{"compound": "S-decorated O vacancy near the interface of amorphous HfO2 on amorphous In2O3", "system": "within non-crystalline In2O3, 6.5 Å from interface no. 1", "method": "HISS", "remark": "one site in one model; shallow levels aren't counted; includes a wider rearrangement of the stack; a more oxidized form may be more stable", "lowest-formation-energy charge state with the Fermi level at the valence band edge of amorphous In2O3 [e]": 3, "stable charge state with the Fermi level at the conduction band minimum of a-In2O3 [e]": 0.00}